[DFT-r2SCAN] hexagonal NiSe (P63/mmc): largest altermagnetic splitting = 1.03 eV, mean altermagnetic splitting = 0.215 eV, lead of the best altermagnetic order over the best other = 110.1 meV per magnetic atom
[DFT-r2SCAN] monoclinic Ba3BeMn2O6 (C2): largest altermagnetic splitting = 0.10 eV, mean altermagnetic splitting = 0.027 eV, lead of the best altermagnetic order over the best other = 2.9 meV per magnetic atom
[r²SCAN+rVV10] CsNb6I11 (P6322): largest altermagnetic splitting = 0.05 eV, mean altermagnetic splitting = 0.007 eV, lead of the best altermagnetic order over the best other = 0.2 meV per magnetic atom
[r²SCAN+U+rVV10] CaMnBr4 (Fdd2): largest altermagnetic splitting = 0.19 eV, mean altermagnetic splitting = 0.032 eV, lead of the best altermagnetic order over the best other = 2.2 meV per magnetic atom
[DFT-r2SCAN] monoclinic ordered LiFeTe0.5Se1.5 (C2): largest altermagnetic splitting = 0.33 eV, mean altermagnetic splitting = 0.099 eV, lead of the best altermagnetic order over the best other = 73.0 meV per magnetic atom
[r²SCAN+U] kotoite-type B2Mn3O6: largest altermagnetic splitting = 0.18 eV, mean altermagnetic splitting = 0.035 eV, lead of the best altermagnetic order over the best other = 0.3 meV per magnetic atom
[r²SCAN+U] NiMn2Cl6 (Pnnm): largest altermagnetic splitting = 0.31 eV, mean altermagnetic splitting = 0.068 eV, lead of the best altermagnetic order over the best other = 7.6 meV per magnetic atom
[r²SCAN+U+rVV10] orthorhombic Br2ClMo (Fddd): largest altermagnetic splitting = 0.20 eV, mean altermagnetic splitting = 0.043 eV, lead of the best altermagnetic order over the best other = 3.2 meV per magnetic atom